r2SCAN+D4 run on Sr2OTe [Cmcm, no. 63] (remark: doubtful: it includes the strain energy of another functional's geometry) finished: formation energy from the elements = -2.45 eV/atom
r2SCAN+rVV10 run on YLuNi2In4 intermetallic [Amm2, no. 38] finished: formation energy from the elements = -0.53 eV/atom
revTPSS run on tetragonal AgInS2 (remark: doubtful: it includes the strain energy of another functional's geometry) finished: formation energy from the elements = -0.34 eV/atom
HSE06+D3(BJ) run on Hf2TiTe9 (hafnium titanium telluride) [P-1, no. 2] (remark: doubtful: it includes the strain energy of another functional's geometry) finished: formation energy from the elements = -0.66 eV/atom
r2SCAN+SOC run on TaMo intermetallic [P4mm, no. 99] (remark: doubtful: it includes the strain energy of another functional's geometry) finished: formation energy from the elements = -0.17 eV/atom
HSE06 hybrid DFT run on BaAgCuS2 (barium silver copper sulfide) [Cmme, no. 67] finished: formation energy from the elements = -1.06 eV/atom
PET-OMat-S (machine-learned potential) run on RbK3Na2As2 (rubidium potassium sodium arsenide) [P3m1, no. 156] finished: formation energy from the elements = -0.36 eV/atom
r2SCAN+D3(BJ) run on AgInP2Se6 [P-31c] finished: formation energy from the elements = -0.32 eV/atom
DFT (PBEsol) run on RuCo4Cu4 intermetallic [I4/mmm, no. 139] finished: formation energy from the elements = 0.21 eV/atom
SevenNet-l3i5 (machine-learned potential) run on BeCdSe2 [Pmc21] finished: formation energy from the elements = -0.68 eV/atom
r2SCAN+SOC run on Y4NbN5 [I4] (remark: doubtful: it includes the strain energy of another functional's geometry) finished: formation energy from the elements = -1.78 eV/atom
r2SCAN+D3(BJ)-ATM run on Sr2Bi2O5 (strontium bismuth oxide) [Pnma, no. 62] finished: formation energy from the elements = -2.16 eV/atom